Calculated properties

With HSE06//r²SCAN+rVV10, we obtain for the removal of one surface atom as H2O(g) on TiO2-ended tetragonal SrTiO3(001) after HF adsorption at 9.9 per nm² on the bare surface (1.21 nm² surface cell) (remark: not checked against measurements; a rebuilt layer, which a real surface needn't reach; an upper bound) an energy cost of removal at the easiest site found, with any ligands abstracted from the surface of 0.43 eV.